Simulation summary

[BLYP] Ti2HfCN2 (C2/m): electronic density of states near the Fermi level (within about 0.4 eV) = 0.343 states/eV per atom